Computed values

Calculations on a Zn atom (bonded to 4 O; 3.40 Å from the defect) at interstitial H (charge -1; as a hydroxyl; nearest metals Ga at 2.6 Å, Ga at 2.6 Å, Ga at 2.8 Å, Ga at 3.4 Å and Zn at 3.4 Å) in amorphous In-Ga-Zn oxide (In:Ga:Zn = 2:3:1) with LAK on r2SCAN geometries (remark: such values missed their lab check; a learned potential made the glass; it may ionize in a larger cell; metals trap two of the electrons, and in HSE06 such forms are almost never as stable as charge +1) yield a ⁶⁷Zn NMR quadrupolar coupling parameter C_Q of 17.4 MHz.
With optB88-vdW on rev-vdW-DF2 geometries, we obtain for an ordered monolayer of the carboxylic acid C13H10O2 (R-COOH → RCOO* + ½ H2, R = biphenyl-4-yl) on unmodified platinum (111) (molecules packed at 4.28 per nm², 2 to a cell) (remark: not checked against measurements; noisy by about 0.05 eV) a surface work function prior to functionalisation of 5.98 eV.
Calculations on the transition state for conversion of SiBr2I2 and HI into SiBrI3 and HBr by homogeneous vapor-phase protonolysis (on the S = 0 spin surface) with ωB97X-D3(BJ) yield a bond-forming H···Br distance of 1.55 Å and a Mayer's bond order for the nascent hydrogen-bromine bond of 0.66.
With rev-vdW-DF2, we obtain for WCl6* on CH3-precovered Si-terminated t-WSi2(112) (4.8 CH3 per nm²) (supercell area of 1.24 nm²) (remark: this method missed its lab check on clean surfaces; includes a transfer of charge that depends on the cell, and is probably overstated) a surface binding energy of the adsorbate, E_b (negative if bound) of -0.94 eV.